Mo3Si on Si(001), with segregated Sn was studied in r2SCAN with HSE06 band edges (remark: this method failed its lab check), where its electron barrier equals 0.48 eV and its hole barrier equals 0.64 eV.
the cubic ZrN (100)/tetragonal LaCuOS (001) contact was studied in r2SCAN+rVV10 with HSE06 band edges (remark: this method failed a lab check: a barrier's change between two metals on one substrate), where its electron barrier equals 0.96 eV and its hole barrier equals 1.89 eV.
Within r2SCAN with HSE06 band edges, Ru2B3 on top of c-BN (110) (remark: this method failed its lab check) is found to have an electron barrier of 2.65 eV and a hole barrier of 3.14 eV.
Mo (110) in contact with quartz-type SiO2 (0001) was studied in r2SCAN+rVV10 with HSE06 band edges, where its electron barrier equals 2.05 eV. In the lab, Mo on SiO2 (amorphous) shows a Schottky barrier for electrons of 3.4 eV (film, 300 K, photoelectric threshold, metal into oxide, internal photoemission).
the cubic ZrC (100)/cubic SrS (100) contact was studied in r2SCAN+rVV10 with HSE06 band edges (remark: this method failed a lab check: a barrier's change between two metals on one substrate), where its electron barrier equals 1.69 eV and its hole barrier equals 1.73 eV.
OsO2 on top of GaN (0001) was studied in r2SCAN with HSE06 band edges (remark: this method failed its lab check), where its electron barrier equals 1.72 eV and its hole barrier equals 1.43 eV.
the hexagonal Zn (0001)/tetragonal InGaSb2 (100) [zincblende (110)] contact was studied in r2SCAN+rVV10 with HSE06 band edges (remark: this method failed a lab check: a barrier's change between two metals on one substrate), where its electron barrier equals -0.01 eV and its hole barrier equals 0.12 eV.
Within r2SCAN with HSE06 band edges, α-FeSi2 on top of InGaAs2 (001) (remark: this method failed a lab check: a barrier's change between two contacts on one III–V crystal; this method failed a lab check: a barrier's change between two nitrides or other such compounds on Si or Ge) is found to have an electron barrier of -0.21 eV and a hole barrier of 0.73 eV.
Within r2SCAN with HSE06 band edges, RuO2 on 6H-SiC(0001) (remark: this method failed its lab check) is found to have an electron barrier of 1.95 eV and a hole barrier of 0.96 eV.
Within r2SCAN with HSE06 band edges, La5Si3 on top of Si (001), with Al segregated at the interface (remark: this method failed its lab check) is found to have an electron barrier of 0.37 eV and a hole barrier of 0.75 eV.
Within r2SCAN with HSE06 band edges, ErSi on top of Ga2AsP (001) (remark: this method failed a lab check: a barrier's change between two contacts on one III–V crystal; this method failed a lab check: a barrier's change between two nitrides or other such compounds on Si or Ge; 4f levels left out) is found to have an electron barrier of 0.65 eV and a hole barrier of 1.16 eV.
V4As3 on top of Ge (110) was studied in r2SCAN with HSE06 band edges (remark: this method failed its lab check), where its electron barrier equals 0.66 eV and its hole barrier equals -0.01 eV.
the cubic LaMg (100)/rhombohedral Sr2NI (10-11) contact was studied in r2SCAN+rVV10 with HSE06 band edges (remark: this method failed a lab check: a barrier's change between two metals on one substrate), where its electron barrier equals 0.17 eV and its hole barrier equals 2.63 eV.
Within r2SCAN with HSE06 band edges, La5Si3 on Si(001), with segregated Pt (remark: this method failed its lab check) is found to have an electron barrier of 0.41 eV and a hole barrier of 0.71 eV.
ZrAg on top of Ge (001) was studied in r2SCAN with HSE06 band edges (remark: this method failed its lab check), where its electron barrier equals 0.51 eV and its hole barrier equals 0.14 eV.
Within r2SCAN with HSE06 band edges, Ta3Au on top of GaAs (110) (remark: this method failed its lab check) is found to have an electron barrier of 0.53 eV and a hole barrier of 0.70 eV.